Calculated properties

compound; space group; system; method; result
MgZrN2; Pnma; -; PET-OMat-S (machine-learned potential); "isotropic average of the lattice thermal conductivity tensor at room temperature 20.86 W/m·K; mean phonon thermal conductivity κph at room temperature, excluding phonon-isotope scattering 21.51 W/m·K"
tetragonal CaCu2SiSe4; I-42m; -; HSE06; incompressibility 51 GPa
monoclinic HgSb2S4; C2/m; -; r²SCAN+rVV10; formation energy from the elements -0.36 eV per atom
hexagonal PtAl6Si2; P-62m; -; PBEsol; intrinsic resistivity at 300 K 19.6 micro-ohm cm
rhombohedral BaSnF6; R-3; -; r²SCAN+SOC; theoretical E_gap 6.39 eV
tetragonal B2NP; P-4m2; +1% biaxial strain in the (001) plane; PET-OMat-S (machine-learned potential); "isotropic average of the lattice thermal conductivity tensor at room temperature 68.45 W/m·K; basal-plane (⊥ c) lattice thermal conductivity at room temperature 71.02 W/m·K; lattice thermal conductivity κL along c at room temperature 63.30 W/m·K; mean phonon thermal conductivity κph at room temperature, excluding phonon-isotope scattering 71.55 W/m·K"
Cs2LiRhCl6; P-3m1; -; vdW-DF3-opt2; volume 25.9 Å3/atom
hexagonal Cu3C; P6322; -; SG4; volume 10.7 Å3/atom